Calculated properties

Formula & Symmetry & System & Theory & Remark & Result & experiment \\
\hline
thallium bismuth telluride & R3m, No. 160 & - & RS-DDH+SOC & - & computed minimum direct energy gap 0.228 eV & - \\
ordered Hf$_{0.5}$Zr$_{1.5}$Zn & P4mm, No. 99 & same cell size and shape as HfZr$_3$Au$_2$ & DFT (PBEsol) & - & phonon-induced electrical resistivity parallel to the basal plane at 300 K 54.08 μΩ·cm; c-axis electron-phonon resistivity at 300 K 93.41 μΩ·cm; λ$_e$-ph 0.773; electron mean free path at 300 K 2.101 nm & - \\
HgZn$_2$Se$_3$ & C2, No. 5 & - & Stillinger-Weber (force field) & - & shear modulus (VRH average) 21.15 GPa; Hill-averaged Young's modulus 59.56 GPa; Voigt-Reuss-Hill Poisson ratio ν$_{VRH}$ 0.408; longitudinal acoustic velocity (polycrystalline average) 4.430 km s⁻¹; transverse sound velocity v$_t$ of the polycrystalline aggregate 1.746 km s⁻¹; θ$_D$ from the mean sound velocity 208.1 K & - \\
Te$_3$SeO$_{12}$ & P2, No. 3 & - & DFT (PBEsol) & - & computed band gap 1.28 eV & - \\
Ra$_2$AsI & R$\bar{3}$m, No. 166 & -1% strain applied along the [11$\bar{2}$0] axis & DFT (PBEsol) & - & energy relative to the unstrained structure 0.420 meV/atom; uniaxial normal stress (compression negative) -0.306 GPa & - \\
Rh7Ga & Fm-3m & - & DFT (PBEsol) & - & bulk modulus 274 GPa & - \\
ordered PbSe$_{0.8}$Te$_{0.2}$ & R3m, No. 160 & - & r²SCAN+rVV10 & - & hole eff. mass (directional harmonic avg.) 0.536 m0 & - \\
Co2Al2Ge & C2/m & - & r2SCAN meta-GGA & - & volume per atom 13.2 Å³ per atom & - \\
BeCd$_2$ZnTe$_4$ & R3m, No. 160 & +2% isotropic strain within the (0001) plane & PET-OMAD-S (machine-learned potential) & without LO-TO splitting & top zone-centre optical mode 462 cm⁻¹ & - \\
PtRh & R$\bar{3}$m, No. 166 & - & DFT (PBEsol) & - & mean density of states in a window of roughly ±0.4 eV centred on E$_F$ 1.543 states/eV per atom; highest Γ-point phonon frequency of the simulation cell 232.8 cm⁻¹ & - \\
AlMo$_7$ & P4/mmm, No. 123 & - & EAM (force field) & - & volume per atom 15.8 Å³ per atom & - \\
kesterite Ag2ZnGeS4 & I-4 & - & HSE06 hybrid DFT & - & E$_{form}$ -0.50 eV/atom & Ag2ZnGeS4 (phase not stated): formation enthalpy = -449.2 kJ/mol, or -0.582 eV/atom (298 K) \\